Calculated properties

- surface reaction CHCHCHCCCHO(ads) + O(ads) → CHCHCHCCCO(ads) + OH(ads) on Ru(10-11): rev-vdW-DF2 C-H distance in the transition state (breaking bond) 1.49 Å, H-O distance in the transition state (forming bond) 1.21 Å, magnitude of the transition state's imaginary frequency (rigid slab) 1558 cm-1, net Bader charge on the adsorbate in the transition state -1.96 e, zero-point correction to the forward barrier -0.18 eV